{"compound": "bare (111)-oriented iridium surface", "system": "ordered monolayer of the amine C12H27N (R-NH2 → RNH2*, R = dodecyl)", "method": "r2SCAN+rVV10 on rev-vdW-DF2 geometries", "remark": "this kind of calculation missed its lab check", "grafting density giving the lowest per-molecule energy (of 3.93, 4.49 and 5.24) [molecules/nm²]": 3.93}